Calculations on a (001) slab of reidite (zirconium(IV) silicate) (10.5 Å thick) with PBE yield a conduction band minimum below the vacuum level of 3.47 eV.